Computed values

Formula	Symmetry	Functional	Magnetic moment [μB/atom]
Mg2MnH7	Cmcm	DFT-r2SCAN	0.00